Computed values

r²SCAN run on BaSbF₅ in No. 57, (100) surface plane, 2 F termination above Sb finished: filled surface states above valence top = 0.11 eV, tensile surface stress averaged over directions = 0.3 N/m
r²SCAN run on HfZrO₄ in No. 7, (Si_{Hf}–Mg_{Hf}) defect complex, long-range-ordered alloy (remark: some electrons of Mg_Hf–Si_Hf(-4) may be the host's own; Mg_Hf–Si_Hf(-4) may not be converged) finished: metastable transition level above valence band (-3/-4) = 4.51 eV
r²SCAN run on YFe₂Si₂ in No. 139, (101) surface plane, Y termination above Fe and, on the other side, Fe termination above Si finished: mean surface energy = 1.97 J/m², mean tensile surface stress averaged over directions = -0.2 N/m
r²SCAN+rVV10 run on LaYSe3 in Pnma, (001) surface, ending in Y over Se finished: calculated gap at face = 0.86 eV
r²SCAN+rVV10 run on Hg₄Te₂SeS in No. 121, (001) surface plane, a half-occupied layer of Hg termination above SeS and, on the other side, a half-occupied layer of Hg termination above 2 Te finished: mean surface energy = 0.24 J/m², mean tensile surface stress averaged over directions = 0.2 N/m
HSE run on LiInSe2 in Pna21, Se on In's site finished: transition level above valence band (+1/0) = 1.10 eV, transition level below conduction band (+1/0) = 1.55 eV, transition level above valence band (0/-1) = 1.43 eV, transition level below conduction band (0/-1) = 1.22 eV
HSE run on Sn(Se₁₋ₓTeₓ)₂ (x = 0.1295) in No. 164, chemically disordered alloy finished: calculated band gap with spin-orbit coupling = 0.90 eV
HSE run on BiCrO₄F in No. 12, (001) surface plane, O termination above CrO, from the bulk band edges finished: electron affinity = 5.78 eV
r²SCAN run on tetragonal Mo₂B, (110) surface plane, 2 Mo termination above Mo finished: work function = 4.72 eV
HSE run on CuCrSnS4 in Imma, (001) surface, ending in 2 S over 2 Sn, from the bulk band edges finished: ionization energy = 5.99 eV
r²SCAN run on LaAsO₃ in No. 11, (10-1) surface plane, As termination above 2 O finished: tensile surface stress averaged over directions = 0.3 N/m
r²SCAN+rVV10 with HSE06 band edges run on YMgAlSe₄ in No. 74, Er_{Y} defect, defect formation energy minimized over growth conditions finished: formation energy with Fermi level in mid gap = 0.01 eV
r²SCAN+rVV10 run on Ba₄RhSe in No. 12 finished: volume = 45.8 Å³ per atom
r²SCAN run on La₃FeAl₃Ge₂ in No. 189, (11-20) surface plane, Al termination above 2 La and, on the other side, 2 Al termination above FeGe₂ finished: mean surface energy = 1.08 J/m², mean tensile surface stress averaged over directions = 0.5 N/m
r²SCAN run on HfFeSi₂ in No. 71, (010) surface plane, HfSi₄ termination above Si finished: work function = 4.48 eV
r²SCAN with HSE06 band edges run on B1 SrO, C_{O} defect (remark: further charges may be stable) finished: transition level above valence band (+4/0) = 1.93 eV, transition level below conduction band (+4/0) = 2.86 eV, transition level above valence band (0/-1) = 3.37 eV, transition level below conduction band (0/-1) = 1.43 eV, transition level above valence band (-1/-2) = 4.34 eV, transition level below conduction band (-1/-2) = 0.45 eV
r²SCAN+U run on NiMn₄O₈ in No. 12, (31-2) surface plane, O termination above O and Mn, from the bulk band edges finished: electron affinity = 4.87 eV
r²SCAN with HSE06 band edges run on ZnWO₃F₂ in No. 63, Al_{Zn} defect (remark: further charges may be stable) finished: unpaired electrons (charge +1) = 0.00, unpaired electrons (charge 0) = 1
HSE run on Ge, Ga hopping between interstitial positions, charge state +1 finished: migration barrier (in all three dimensions) = 1.23 eV
r²SCAN with HSE06 band edges run on ZnCN₂ in No. 122, P_{N} defect (remark: further charges may be stable) finished: zero phonon line (electron capture at charge +1) = 3.88 eV, relaxation energy (electron capture at charge +1) = 0.71 eV, mean phonon energy (electron capture at charge +1) = 86 meV, classical barrier to nonradiative capture (electron capture at charge +1) = 3.55 eV, emission peak if radiative (electron capture at charge +1) = 3.17 eV, emission width at 300 K (electron capture at charge +1) = 0.60 eV
r²SCAN run on Nb3B3C in Cmcm, (110) surface, ending in Nb over Nb and C finished: surface energy = 3.47 J/m²
r²SCAN run on TaIrSi in No. 62, (210) surface plane, Si termination above Ta finished: tensile surface stress averaged over directions = 3.6 N/m
r²SCAN run on AgCu2SbSe4 in I-42m, (101) surface, ending in Ag over Se and, on the other side, ending in Se over Cu finished: mean surface energy = 0.36 J/m², mean tensile surface stress averaged over directions = -0.2 N/m
r²SCAN with HSE06 band edges run on LaSi2P6 in Cmc21, C on P's site, site 4a at 0 0.16 0.72, in the growth that favours it most finished: formation energy with Fermi level in mid gap = 1.73 eV
r²SCAN run on K2AlF5 in P4/mmm, (101) surface, ending in half a plane of KF over 2 F finished: outer atoms move out from slab middle (K) = -0.10 Å, outer atoms move out from slab middle (F) = -0.03 Å
HSE run on SrₓBa₁₋ₓWO₄ (x = 0.65) in No. 88, chemically disordered alloy finished: calculated band gap with spin-orbit coupling = 6.11 eV, calculated gap bowing = 0.10 eV
HSE run on CaF₂ in No. 225, P hopping between interstitial positions, fluorite-type, charge state +5 (remark: 7 of the search's elastic bands or relaxations gave no result, which could hide a lower path; In r2SCAN a form with the displaced host atom further from the guest, or the host further rearranged, lies up to 0.1 eV below the lowest compact form; In r2SCAN the search met a form with two or more host atoms on other elements' sites, 2.6 eV under the path's top) finished: migration barrier (in all three dimensions) = 2.91 eV
r²SCAN+rVV10 with HSE06 band edges run on GeS2 in P42/nmc, Ni on Ge's site (remark: further charges may be stable) finished: emission width at 300 K (electron capture at charge 0) = 0.29 eV
r²SCAN+U run on SrNi₂(PO₄)₂ in No. 2, (01-1) surface plane, O termination above O and O, from the bulk band edges finished: ionization energy = 7.03 eV
HSE run on SiO₂ in No. 20, Al_{Si} defect (remark: further charges may be stable) finished: transition level above valence band (0/-1) = 1.40 eV, transition level below conduction band (0/-1) = 6.09 eV
HSE run on monoclinic HfO₂, Cu_{Hf} defect finished: zero phonon line (hole capture at charge -3) = 4.22 eV, relaxation energy (hole capture at charge -3) = 1.26 eV, mean phonon energy (hole capture at charge -3) = 59 meV, lower bound on the Huang Rhys factor (hole capture at charge -3) = 21.2, classical barrier to nonradiative capture (hole capture at charge -3) = 1.74 eV, emission peak if radiative (hole capture at charge -3) = 2.96 eV
r²SCAN+rVV10 run on Sr₂GeSe₂S₂ in No. 40, (010) surface plane, a half-occupied layer of Sr termination above S finished: filled surface states above valence top = 0.12 eV, tensile surface stress averaged over directions = 0.1 N/m